DFT results

With r2SCAN-D4 on a saddle from the learned potential OrbMol-v2, we obtain for the gas-phase ligand exchange Rh(hfac)(CO)2 + Al(CH3)3 → Rh(CH3)(CO)2 + Al(hfac)(CH3)2 (hfac: hexafluoroacetylacetonate) (remark: not checked against measurements; DFT didn't confirm this saddle) a transition-state electronic energy relative to the separated reactants (singlet path, step 2 of 2) of -78.9 kJ/mol.